Simulation summary

orthorhombic Bi$_{2}$S$_{3}$ (space group No. 62) / r2SCAN+rVV10 / density: 7.15 g/cm³ / energy above competing phases: 55 meV/atom / cohesive energy: 3.26 eV/atom; vs experiment: density 6.8081 g/cm³ (bismuthinite, stibnite type, 299 K, X-ray diffraction), cohesive energy 1393.7 kJ/mol (298 K, enthalpy of atomisation at 298.15 K)
hexagonal VMoN$_{2}$ (space group No. 194) / r2SCAN / formation energy: -0.93 eV/atom
orthorhombic ThNi$_{2}$Si (space group No. 51) / r2SCAN / formation energy: -0.64 eV/atom
tetragonal Ba$_{2}$NiF$_{6}$ (space group No. 139) / r2SCAN+rVV10 / bulk modulus: 74 GPa